Calculated properties

rocksalt LaAs, ε_biax = -2% in the (001) plane by MACE-MPA-0 (machine-learned potential) → energy difference ΔE with respect to the unstrained lattice 12.70 meV/atom, ⟨σ_∥⟩ (tension positive) -3.571 GPa
Ru4GeSi3 (space group R3), +3% biaxial strain in the (11-20) plane by PBE → energy difference ΔE with respect to the unstrained lattice 26.49 meV/atom, ⟨σ_∥⟩ (tension positive) 10.00 GPa
rhombohedral BaTiO3, ε_biax = +0.8% in the (0001) plane by LDA → energy difference ΔE with respect to the unstrained lattice 1.818 meV/atom, ⟨σ_∥⟩ (tension positive) 2.950 GPa
ordered Zn0.25Cd0.75O (space group #215), +2.25% axial strain along [001] at fixed cross-section by r2SCAN → energy difference ΔE with respect to the unstrained lattice 2.919 meV/atom, uniaxial stress (tension positive) 2.882 GPa
Na3As-type Na3Sb, uniaxial strain ε = +1% along [1-100] by PET-OMat-S (machine-learned potential) → energy difference ΔE with respect to the unstrained lattice 0.290 meV/atom, uniaxial stress (tension positive) 0.309 GPa
ordered In0.25Ga0.25Al0.5N (space group #156), uniaxial strain ε = +3% along [0001] by PET-MAD-S 1.6 (machine-learned potential) → energy difference ΔE with respect to the unstrained lattice 10.97 meV/atom, uniaxial stress (tension positive) 9.916 GPa
A15 Mo3Ga (space group Pm-3n), -0.75% uniaxial strain along [001] by PET-OMat-S (machine-learned potential) → energy difference ΔE with respect to the unstrained lattice 0.978 meV/atom, uniaxial stress (tension positive) -2.729 GPa
ordered Hf0.5Zr0.5Si0.5Ge0.5O4 (space group #119), +3% axial strain along [110] at fixed cross-section by PBE → energy difference ΔE with respect to the unstrained lattice 7.441 meV/atom, uniaxial stress (tension positive) 7.148 GPa
PdNiSi2 (space group #31), uniaxial strain ε = -4.5% along [010] by SevenNet-0 (machine-learned potential) (remark: doubtful: it relaxed to a cell whose proportions differ from the given one's by over 8%) → energy difference ΔE with respect to the unstrained lattice 7.929 meV/atom, uniaxial stress (tension positive) -4.054 GPa
Se (space group P3121), -2.25% biaxial strain in the (0001) plane by PBE+D3(BJ) → energy difference ΔE with respect to the unstrained lattice 2.585 meV/atom, ⟨σ_∥⟩ (tension positive) -0.797 GPa
TiO2(B) (space group C2/m), +1.5% biaxial strain in the (001) plane by SevenNet-l3i5 (machine-learned potential) → energy difference ΔE with respect to the unstrained lattice 5.234 meV/atom, ⟨σ_∥⟩ (tension positive) 4.454 GPa
Al2NP (space group #160), uniaxial strain ε = -3% along [1-100] by PBE+D3 → energy difference ΔE with respect to the unstrained lattice 5.884 meV/atom, uniaxial stress (tension positive) -4.231 GPa
ordered W0.25Mo0.75Te2 (space group #44), (010)-plane biaxial strain: -1.5%, cell clamped out of plane by rev-vdW-DF2 (remark: doubtful) → energy difference ΔE with respect to the unstrained lattice 5.996 meV/atom
ordered W0.5Mo0.5N (space group #9), ε_biax = +1% in the (010) plane by MACE-MPA-0 (machine-learned potential) (remark: doubtful) → energy difference ΔE with respect to the unstrained lattice 5.158 meV/atom, ⟨σ_∥⟩ (tension positive) 8.213 GPa
SiC2 (space group #164), ε_biax = +1% in the (0001) plane by PBEsol → energy difference ΔE with respect to the unstrained lattice 2.458 meV/atom, ⟨σ_∥⟩ (tension positive) 5.426 GPa
Ta2O5 (space group #65), uniaxial strain ε = +4.5% along [001] by PET-OMat-S+D3(BJ) (machine-learned potential) → energy difference ΔE with respect to the unstrained lattice 54.55 meV/atom, uniaxial stress (tension positive) 25.96 GPa
GaAl5P3Sb3 (space group Cm), -1% uniaxial strain along [010] by PET-OMat-S (machine-learned potential) → energy difference ΔE with respect to the unstrained lattice 0.621 meV/atom, uniaxial stress (tension positive) -0.798 GPa
ordered PdNiSi0.5Ge1.5 (space group #6), uniaxial strain ε = +3% along [100] by PBEsol (remark: doubtful) → energy difference ΔE with respect to the unstrained lattice 4.947 meV/atom
BAs (space group #194), ε_biax = +3% in the (0001) plane by r²SCAN+rVV10 → energy difference ΔE with respect to the unstrained lattice 43.40 meV/atom, ⟨σ_∥⟩ (tension positive) 11.70 GPa
Ti5CN4 (space group #166), ε_biax = -1% in the (11-20) plane by PET-OMat-S (machine-learned potential) → energy difference ΔE with respect to the unstrained lattice 3.336 meV/atom, ⟨σ_∥⟩ (tension positive) -5.540 GPa
Au4Zn (space group #166), (0001)-plane biaxial strain: +2.4%, cell clamped out of plane by MACE-MPA-0 (machine-learned potential) → energy difference ΔE with respect to the unstrained lattice 13.72 meV/atom, ⟨σ_∥⟩ (tension positive) 4.843 GPa
CuBiSCl2 (space group #63), uniaxial strain ε = -2% along [010] by MACE-MPA-0 (machine-learned potential) → energy difference ΔE with respect to the unstrained lattice 0.520 meV/atom, uniaxial stress (tension positive) -0.374 GPa
ZrGe3O8 (space group #21), ε_biax = -1% in the (100) plane by rigid-ion Morse (force field) → energy difference ΔE with respect to the unstrained lattice 2.371 meV/atom, ⟨σ_∥⟩ (tension positive) -3.413 GPa
CaZrPd4Bi2 (space group R-3m), +0.5% biaxial strain in the (0001) plane by PET-MAD-S 1.6 (machine-learned potential) → energy difference ΔE with respect to the unstrained lattice 0.513 meV/atom, ⟨σ_∥⟩ (tension positive) 0.793 GPa